r²SCAN run on monoclinic Zn4S3Te (Cm), As_S defect (site 5 of 6), site fraction 1/12 finished: substitution energy = 2.05 eV